DFT results

ordered Ta0.5Nb0.5Sb in Pmm2 by DFT (PBEsol) → enthalpy of formation -0.1 eV/atom
ordered Mg0.5Cd0.5Se in I-42d by DFT-LDA → enthalpy of formation -0.9 eV/atom
Cs2POF5 in I4mm by DFT-LDA → enthalpy of formation -2.9 eV/atom
Ga2Pd2ScLa in P-3m1 by MACE-MPA-0 (machine-learned potential) → enthalpy of formation -0.9 eV/atom
YAuSTe in R-3m by PET-OMAD-S (machine-learned potential) → enthalpy of formation -1.1 eV/atom
Pb2Hg2SeTe3 in R-3m by MACE-MPA-0 (machine-learned potential) → enthalpy of formation -0.2 eV/atom
ScYCS in P-6m2 by MS1 → enthalpy of formation -1.4 eV/atom
Sn2NaCsO3 in C2 by DFT-LDA (remark: doubtful: it includes the strain energy of another functional's geometry) → enthalpy of formation -1.5 eV/atom